DFT results

| Compound | Space group | Theory | Bulk modulus B0 [GPa] |
|---|---|---|---|
| Ru2NiW | P4/mmm, no. 123 | r²SCAN | 312 |
| CoSnP2O8 | P21/m, no. 11 | r²SCAN+U | 50 |